* AlNiHf4 [I422], Ge atom occupying an Al lattice site (Ge_Al), substitution level 1/4: GGA-PBEsol DOS near EF (about ±0.4 eV) 1.076 states/eV per atom
* Sc4Ru2GaSn [R-3m]: HSEsol DOS near EF (about ±0.4 eV) 0.392 states/eV per atom
* GaPt6Hf [P4/mmm]: rev-vdW-DF2 DOS near EF (about ±0.4 eV) 0.476 states/eV per atom
* Fe11Si5 [Pm-3m], Sb substituting for Si (site 2 of 3), 5% Sb: GGA-PBEsol DOS near EF (about ±0.4 eV) 0.790 states/eV per atom, spin polarization near the Fermi level 35.12 %, total magnetization of the cell 50.02 μB, highest spin magnetic moment among all atomic sites 2.619 μB
* Pd6FeW [P4/mmm], Cu atom occupying a Fe lattice site (Cu_Fe), substitution level 1/4: r2SCAN meta-GGA DOS near EF (about ±0.4 eV) 0.597 states/eV per atom, spin polarization near the Fermi level -23.96 %, total magnetization of the cell 13.99 μB, highest spin magnetic moment among all atomic sites 3.642 μB
* AlTi3C2 [P63/mmc], Na atom occupying a Ti lattice site (Na_Ti) (3-fold site), substitution level 1/24: GGA-PBEsol DOS near EF (about ±0.4 eV) 0.378 states/eV per atom
* L1₁-ordered CuPt, Au atom occupying a Pt lattice site (Au_Pt), substitution level 1/16: WC DOS near EF (about ±0.4 eV) 0.515 states/eV per atom
* Si5CGe4 [Cm], Mn atom occupying a Si lattice site (Mn_Si) (site 4 of 5), substitution level 1/20: HSEsol DOS near EF (about ±0.4 eV) 0.052 states/eV per atom, spin polarization near the Fermi level 50.39 %, total magnetization of the cell 3.115 μB, highest spin magnetic moment among all atomic sites 3.332 μB
* Au2RhNb2 [Immm]: GGA-PBEsol DOS near EF (about ±0.4 eV) 0.706 states/eV per atom
* hexagonal Ga3Pu, Pb atom occupying a Ga lattice site (Pb_Ga), substitution level 1/18: DFT-LDA (remark: not the ground state) DOS near EF (about ±0.4 eV) 1.806 states/eV per atom, spin polarization near the Fermi level 76.90 %, total magnetization of the cell 31.84 μB
* Ga4ZnAu3La2 [P-4m2], Al atom occupying a Ga lattice site (Al_Ga) (site 1 of 3), substitution level 1/16: GGA-PBEsol DOS near EF (about ±0.4 eV) 0.463 states/eV per atom
* A15 PdTi3: HSEsol DOS near EF (about ±0.4 eV) 0.853 states/eV per atom